{"formula": "SrGa4S7", "sg": "C2/c", "xc": "RS-DDH", "computed band gap [eV]": 3.39}
{"formula": "Au2HgGeTeSSe2", "sg": "P1", "xc": "HISS", "remark": "doubtful: it relaxed to a cell whose proportions differ from the given one's by over 8%", "computed band gap [eV]": 1.90}
{"formula": "CdHgZn2Se4", "sg": "R3m", "xc": "HSE06 hybrid DFT", "computed band gap [eV]": 1.01}
{"formula": "MgLaAgSi2", "sg": "F222", "xc": "DFT (PBEsol)", "computed band gap [eV]": 0.00}
{"formula": "Sr3CaN2Br2", "sg": "R-3m", "xc": "DSH", "computed band gap [eV]": 2.99}
{"formula": "W3MoSi2C6", "sg": "P3m1", "xc": "PBEsol+DMFT", "computed band gap [eV]": 0.00}
{"formula": "InBNP", "sg": "P3m1", "case": "at a pressure of 5 GPa", "xc": "HSE06 hybrid DFT", "computed band gap [eV]": 0.81}
{"formula": "NbCo2", "sg": "Immm", "measured": "NbCo2 (MgCu2 type, Fd-3m): band gap = 0 eV (a metal, no gap)", "xc": "PBEsol+DMFT", "computed band gap [eV]": 0.00}
{"formula": "BSi2As", "sg": "I-42d", "case": "at 3 GPa", "xc": "r2SCAN0", "computed band gap [eV]": 1.35}
{"formula": "InGa2AlSb4", "sg": "Amm2", "xc": "B3LYP", "computed band gap [eV]": 1.03}
{"formula": "V3Mo2", "sg": "R-3m", "case": "at a pressure of 6 GPa", "xc": "mBEEF", "computed band gap [eV]": 0.00}
{"formula": "CsKSb2SSe3", "sg": "P1", "xc": "HSE06 hybrid DFT", "computed band gap [eV]": 2.27}
{"formula": "Al5N3As2", "sg": "R3m", "case": "fixed Ga5N3As2 cell", "xc": "HSE06 hybrid DFT", "computed band gap [eV]": 0.00}
{"formula": "K2TeO4", "sg": "I4/mmm", "xc": "RS-DDH", "computed band gap [eV]": 4.23}
{"formula": "ZnSiAs2", "sg": "R3m", "case": "+2% biaxial strain in the (11-20) plane, other dimensions held", "measured": "unstrained ZnSiAs2 (chalcopyrite, I-42d): band gap = 1.7 eV (300 K, direct)", "xc": "DFT (PBEsol)", "computed band gap [eV]": 0.00}
{"formula": "Zr2AuAl3", "sg": "R-3m", "xc": "GAM", "computed band gap [eV]": 0.00}
{"formula": "Al3B2As5", "sg": "Imm2", "case": "on the lattice of Al3B2P5", "xc": "r2SCANh", "computed band gap [eV]": 0.95}
{"formula": "BaSrCa2P2O", "sg": "I4mm", "case": "+0.5% [001] uniaxial strain", "xc": "HISS", "computed band gap [eV]": 1.78}
{"formula": "In8SnPb", "sg": "C2/m", "xc": "HSE12", "computed band gap [eV]": 0.00}
{"formula": "NiAgBi2", "sg": "P-3m1", "xc": "HSE06 hybrid DFT", "computed band gap [eV]": 0.00}
{"formula": "As2SSe2", "sg": "R-3m", "measured": "As2SSe2 (amorphous): optical gap = 1.94 eV", "xc": "vdW-DF-cx", "computed band gap [eV]": 0.24}
{"formula": "ZrMoW2N2", "sg": "Amm2", "xc": "PBEsol+DMFT", "computed band gap [eV]": 0.00}
{"formula": "TaNbPt8", "sg": "P4/m", "xc": "HSEsol+SOC", "computed band gap [eV]": 0.00}
{"formula": "Sn3GeO8", "sg": "P-4m2", "case": "+2% isotropic strain within the (110) plane", "xc": "evGW0@r2SCAN", "computed band gap [eV]": 2.99}
{"formula": "Sr4GeSe5", "sg": "I4", "case": "fixed Ca4GeSe5 cell", "xc": "DFT (PBEsol)", "computed band gap [eV]": 1.58}
{"formula": "Cd4HgZnTe6", "sg": "P3m1", "xc": "HSE06 hybrid DFT", "computed band gap [eV]": 1.07}
{"formula": "WHf3S8", "sg": "P-6m2", "xc": "r2SCAN meta-GGA", "computed band gap [eV]": 0.00}
{"formula": "W2S3Te", "sg": "Imm2", "xc": "HSE06 hybrid DFT", "computed band gap [eV]": 0.64}
{"formula": "In4GaP2Sb3", "sg": "R3m", "xc": "B3PW91", "computed band gap [eV]": 0.00}
{"formula": "TaGeSi", "sg": "Cmmm", "measured": "TaGeSi (phase not stated): band gap = 0 eV (metallic, no gap)", "xc": "WC", "computed band gap [eV]": 0.00}
{"formula": "EuMn2As2", "sg": "P-3m1", "xc": "HSE06 hybrid DFT", "remark": "not the ground state", "computed band gap [eV]": 0.00}
{"formula": "YRhSe", "sg": "F-43m", "xc": "HSE12", "computed band gap [eV]": 0.27}